Crystal  Space group  Case  Theory  Remark  Result
Ba2AlTaO6  Fm-3m  -  DFT-r2SCAN  without LO-TO splitting  highest zone-center phonon 782 cm-1
HfSc3Ga4Sb4  I4mm, no. 107  same cell size and shape as HfTi3Ga4Sb4  OFR2  -  density of states within about 0.4 eV of the Fermi level 0.541 states/eV per atom
PdCu7  Fm-3m, no. 225  -  DFT-HSE06  without LO-TO splitting  highest zone-center phonon 251 cm-1
Mg6SO3Se2  P1  -  DFT-PBEsol  -  volume 17.2 Å³/atom